LAK on r2SCAN geometries predicts that the 36 In atoms in amorphous In-Zn oxide (In:Zn = 1:1) (defect-free, quenched sample 7) (remark: such values missed their lab check, which had only other elements; a learned potential made the glass) has an absolute indium-115 quadrupolar coupling C_Q averaged over all indium atoms of 199 MHz, a site-averaged magnitude of the ¹¹⁵In NMR quadrupolar coupling C_Q (21 sites with 5 O in the first coordination shell) of 201 MHz and a site-averaged magnitude of the ¹¹⁵In NMR quadrupolar coupling C_Q (13 sites with 6 O in the first coordination shell) of 195 MHz.

DFT-r2SCAN predicts that diffusion of nitrogen in bulk ruthenium (remark: this method missed its lab check) has an E_mig (interstitial N) of 1.01 eV.

LAK on r2SCAN geometries gives a Ga atom (bonded to 4 O; 3.45 Å from the defect) at interstitial H (charge -1; as a hydroxyl; nearest metals Ga at 2.3 Å, Ga at 2.6 Å, In at 2.6 Å, In at 2.9 Å and Ga at 3.1 Å) in a-In-Ga-O (cation ratio In:Ga = 1:1) (remark: such values missed their lab check; a learned potential made the glass; metals trap two of the electrons, and in HSE06 such forms are almost never as stable as charge +1; includes a lasting rearrangement of the glass) a ⁷¹Ga C_Q of -11.0 MHz.

r2SCAN+rVV10 gives a gain peak (mostly the bend of CH bonded to two C and Ru; the highest in wavenumber of 3 such) in the infrared difference spectrum (after less before, reacting groups only, field normal to the surface, 20 cm-1 line width) of the step RuCp2 → C10H9Ru* + H* (RuCp2 dissociates at a C-H bond of a ring) on Ir(111), with a quarter layer of O in fcc hollows (2×2) (1.0 nm² cell) (remark: such values missed their lab check in r2SCAN+rVV10; the product may have lower forms) a ν̃_harm of 1426 cm-1.

PBEsol on HSE06 geometries gives the Si-Ge pair (Si_La–Ge_La) in hexagonal La2O3 (space group P-3m1) (charge +1, spin 1/2, about C1 symmetry, nucleus: O with 1 Si at 1.67 Å and 2 La at 2.42 to 2.43 Å, 2.77 Å from the atom with the most spin) (remark: this charge is never the stable one) a ¹⁷O A_iso of -33.7 MHz, a ¹⁷O dipolar hyperfine coupling T (A∥ = a_iso + 2T) of -6.43 MHz, a quadrupolar coupling constant χ of oxygen-17 of -1.99 MHz and a Voronoi spin population of the atom of 0.054 electrons.

DFT-r2SCAN gives Sb diffusion via vacancies in hexagonal Ta2AlC (space group P63/mmc) (substituting for Al, as a complex with a vacant Al site) a magnetic moment of Sb in the lowest-energy state of 0 μB, a ΔV_rel (ground state) of 2.7 Å3, a d_min(Sb-Ta) in the lowest-energy configuration of 2.80 Å and a d_min(Sb-Al) in the lowest-energy configuration of 3.08 Å.

DFT-r2SCAN predicts that an O atom (bonded to 4 In; 3.97 Å from the defect) at an O vacancy holding one H (charge +1; as H on metal; the missing O was bonded to 2 In and 1 Ga; nearest metals Ga at 1.9 Å, In at 2.1 Å, In at 2.7 Å, In at 3.3 Å and In at 3.5 Å) in a-In-Ga-O (cation ratio In:Ga = 2:1) (remark: such values missed their lab check; a learned potential made the glass) has a ¹⁷O NMR quadrupolar coupling parameter C_Q of 3.20 MHz and a η (EFG) of 0.65.

r2SCAN with semicore states predicts that an O atom (bonded to 2 In and 1 Ga at 1.87 to 2.13 Å) in amorphous oxide with a metal composition of In:Ga:Zn = 5:1:3 (undefected host, quenched structure no. 5) (remark: such values missed their lab check; a learned potential made the glass) has a ¹⁷O NMR quadrupolar coupling parameter C_Q of 4.70 MHz.

PBEsol at r2SCAN's lattice gives the S-Cd pair (S_N–Cd_Ga) in alpha-GaN (charge 0, Cs symmetry, local vibrational mode: the 2nd highest of 3, in a phonon gap) (remark: its lab check passed, but had no case like this) a ν_harm of 409 cm-1.

RPBE on r2SCAN geometries predicts that Ca migration by the vacancy mechanism in Ti2N (space group P42/mnm) (on Ti's site, paired with a vacancy of Ti) (remark: not checked against measurements; activation energies built on it missed their lab check) has a diffusion barrier along [001] of 2.28 eV, an upper bound on the migration barrier for three-dimensional diffusion of 2.43 eV and a highest saddle-point energy for solute jumps, relative to the most stable solute–vacancy pair of 0.64 eV.

DFT-r2SCAN predicts that the substitutional Ta-S pair (both on Cu sites) in cubic Cu (space group Fm-3m) (supercell of 108 sites, pair 3.94 Å apart on sites 3.57 Å apart, no host atom adjacent to both) has an excess relaxation volume of the pair over the two separated defects combined of 1.2 Å3, a greatest distance moved by a host atom of 0.08 Å, a partial charge on tantalum from Bader analysis of 1.15 e, a closest Ta-Cu contact of 2.57 Å, a distance of the tantalum atom from its nominal lattice position of 0.05 Å and a partial charge on sulfur from Bader analysis of -0.72 e.

PBEsol ΔSCF on r2SCAN+rVV10 geometries gives a surface N atom (bonded to 2 Si, and to C of the adsorbate; 2.7 Å below the adsorbate-free surface's top heavy atom) beside reacted CF2 (inserted into a surface Si-N bond) on amorphous Si2N2O surface with NH2, OH and NH densities of 1.7, 3.4 and 3.4 nm⁻², respectively (θ = 0.85 nm⁻²) (remark: its lab check passed, but had no case like this; one small patch, and a learned potential made the glass; the surface is metastable, as it has a lower form; other products may be lower) a N 1s core ionization energy (relative to the vacuum level of the surface with no adsorbate, calibrated using one experimental peak) of 403.23 eV and a N 1s BE shift from the substrate signal of 0.94 eV.